Simulation summary

At the r2SCAN level, Al₂La₂MgZn [#71] shows an electronic density of states near the Fermi level (within about 0.2 eV) of 0.878 states/eV per atom, a Voigt–Reuss–Hill shear modulus of 23.26 GPa, a modulus of elasticity (Hill average) of 59.86 GPa, a Poisson's ratio (Voigt–Reuss–Hill average) of 0.287, a speed of sound (longitudinal, polycrystalline) of 4.084 km s⁻¹ and a v_t (polycrystal) of 2.233 km s⁻¹.
According to HSE06, LiNb13O33 [C2/m] (+2.25% shear strain between [100] and [010]) has a shearing stress of 0.399 GPa.
According to SOGGA11, C₃HfNb₂W [#160] (pressurized to 6 GPa) has an electronic density of states near the Fermi level (within about 0.2 eV) of 0.371 states/eV per atom.
At the PET-OMat-S (machine-learned potential) level, Co₂IrMo₄Rh [#123] shows a second-order elastic constant C44 of 154.5 GPa, a Poisson's ratio (Voigt–Reuss–Hill average) of 0.305, a speed of sound (longitudinal, polycrystalline) of 5.861 km s⁻¹, a v_t (polycrystal) of 3.105 km s⁻¹ and a θ_D from elastic constants of 429.4 K.